Calculated properties

Crystal & System & Theory & Remark & Initial-state contribution to the O 1s binding energy shift from the average over O atoms in the defect-free film [eV] & Initial-state chemical shift of the O 1s XPS binding energy from the same atom's defect-free value [eV] \\
\hline
non-crystalline InGaZnO₄ formed by cooling at 270 kelvin per picosecond & O atom (bonded to 3 In and 1 Ga; 2.78 Å from the defect) at an O vacancy holding two H (charge 0; as two H on metals; the missing O was bonded to 2 In and 1 Ga; nearest metals Ga at 1.8 Å, In at 2.3 Å, Zn at 2.8 Å, In at 2.9 Å and Zn at 3.5 Å) & r²SCAN & not checked against measurements; a learned potential made the glass; includes a lasting rearrangement of the glass; with the core hole its sign may differ & 0.40 & -0.23 \\
amorphous Ga-Zn oxide (Ga:Zn = 1:2) & O atom (bonded to 4 Zn; 3.19 Å from the defect) at interstitial H (charge +1; as a hydroxyl; nearest metals Zn at 2.5 Å, Zn at 2.7 Å, Zn at 2.8 Å, Ga at 2.8 Å and Ga at 3.1 Å) & r²SCAN & not checked against measurements; a learned potential made the glass; includes a lasting rearrangement of the glass; without the cell's charged background, about 0.2 eV higher per unit of positive charge; with the core hole its sign may differ & 0.17 & 0.19 \\
In-Ga-Zn oxide (amorphous, 3:1:1 metal atomic ratio) & O atom (bonded to 2 In, 1 Ga and 1 Zn; 2.74 Å from the defect) at an O vacancy (charge 0; the missing O was bonded to 1 In and 2 Ga; nearest metals Ga at 1.6 Å, In at 1.7 Å, Ga at 2.4 Å, Zn at 2.6 Å and In at 3.4 Å) & r²SCAN & not checked against measurements; a learned potential made the glass; with the core hole its sign may differ & -0.21 & -0.01 \\
amorphous In-Ga oxide (In:Ga = 1:1) & O atom (bonded to 1 In and 3 Ga; 2.71 Å from the defect) at interstitial H (charge -1; as H on metal; nearest metals Ga at 1.6 Å, Ga at 2.5 Å, Ga at 2.5 Å, In at 2.9 Å and Ga at 3.2 Å) & r²SCAN & not checked against measurements; a learned potential made the glass; usually not the lowest form at this charge; without the cell's charged background, about 0.2 eV higher per unit of positive charge; with the core hole its sign may differ & -0.04 & 0.01 \\